First-principles data

Calculations on orthorhombic AlZnNOF₆(010) (Pnma, No. 62) with r2SCAN+rVV10 yield a surface energy of 0.67 J/m^2.
With r2SCAN meta-GGA, we obtain for monoclinic SnTiZr₄O₁₂(013) (P2₁, No. 4) a surface energy of 1.24 J/m^2.